ωB97X-D3(BJ) run on gaseous TaCl2(OH)⁻, doublet, rearranged, anion of: dichloro(hydroxo)tantalum finished: Ta partial atomic charge (Hirshfeld) = -0.04 e, Hirshfeld charge per Cl atom = -0.34 e, unpaired spin population on tantalum from Hirshfeld analysis = 0.89, integrated spin density on each Cl atom (Hirshfeld partitioning) = 0.06